Calculated properties

Formula  Symmetry  Theory  Remark  Mixing enthalpy with respect to R-3m Nb2CuAl3 and R-3m Ti2CuAl3 [meV/atom]
Al3CuNbTi  R3m  SCAN+rVV10  doubtful: it includes the strain energy of another functional's geometry  12.74